Calculated properties

CdZn3Sb8 (C2) by hybrid DFT (HSE06) => calculated energy band gap 1.2 eV
CaSn6Os2F6 (Fm-3m) by DFT (r2SCAN) => ρ_calc 7.26 g/cm^3, ΔE vs. competing phases 94 meV per atom, cohesive energy 4.56 eV per atom
Si5Se6 (F-43m) by DFT (r2SCAN) => V/N 27 Å^3/atom
Ge2SbO6 (P42/mnm) by r2SCAN+rVV10 => ρ_calc 6.31 g/cm^3, ΔE vs. competing phases 184 meV per atom, cohesive energy 4.72 eV per atom, total DOS at the Fermi energy 0.20 per eV per atom
BaSiBr (I-4) by DD-RSH-CAM with spin-orbit coupling => calculated energy band gap 2.1 eV
Zr5Pb2Te (Cmcm), (001) surface by r2SCAN+rVV10 => E_vac − EF 3.4 eV
BaRu2Si2 (Fddd) by DFT (r2SCAN) => net spin moment 0.0 μB per atom
Zn2PI (Pna21) by r2SCAN+rVV10 => K0 45 GPa
Si16C15N (I-43m) by DFT (r2SCAN) => ΔHf -0.3 eV per atom
Ti2BN (Cmcm) by DFT (r2SCAN) => ρ_calc 4.96 g/cm^3, ΔE vs. competing phases 19 meV per atom, cohesive energy 6.53 eV per atom, total DOS at the Fermi energy 0.34 per eV per atom
TiNb3V7Mo (Cm) by linear response in r2SCAN => electron-phonon coupling parameter λel-ph 0.44
AlZr6N8 (Fm-3m) by r2SCAN, for the best-conducting or the mean polarisation => Epl of the lowest plasmon mode (best-conducting or average polarization) 1.94 eV
La2YTa3O12 (C2/c) by DFT (r2SCAN) => K0 141 GPa
NaBiTeSe (F-43m) by strained cells' stresses (r2SCAN+rVV10) => P-wave modulus (AMSET input) 69 GPa
K2Na6PdGa (P4/nmm) by DFT (r2SCAN) => second-largest principal plasma energy ħω_p as a fraction of the largest 1, solar absorptance αs (flat surface) 19 %, daylight transmittance at a film thickness of 10 nm 73 %, plasmonic figure of merit −ε′/ε″ at 633 nm 2.70, power reflection coefficient at 633 nm 80 %, reflectance contrast between polarisations at 633 nm 6 points
B9C2N9 (R3m) by hybrid DFT (HSE06) => calculated energy band gap 5.0 eV